DFT results

Calculations on a Zn atom (neighbours O at 1.98, 1.99, 2.02 and 2.09 Å; H at 1.77 Å; nearest metal In at 2.97 Å; 1.77 Å from the defect) at interstitial H (charge 0; as H on metal; nearest metals Zn at 1.8 Å, Ga at 2.1 Å, Ga at 2.4 Å, Ga at 2.6 Å and Ga at 3.3 Å) in a-InGaZnO4 model prepared by cooling at 3 K/ps with r²SCAN (remark: a learned potential made the glass; the structure isn't a minimum in HSE06; the isotropic part lacks core polarization; this form is never the stable one in HSE06) yield an isotropic ⁶⁷Zn hyperfine coupling of -40.1 MHz, a principal ⁶⁷Zn hyperfine value (smallest in size) of -23.8 MHz, a principal ⁶⁷Zn hyperfine value (middle in size) of -46.0 MHz and a principal ⁶⁷Zn hyperfine value (largest in size) of -50.4 MHz.